Simulation summary

- LaPtNi2Pd2 (Cmmm): AM05 (remark: doubtful: it includes the strain energy of another functional's geometry) mixing energy relative to LaPtPd₄ and LaPtNi₄ in the Cmmm structure 11.00 meV atom⁻¹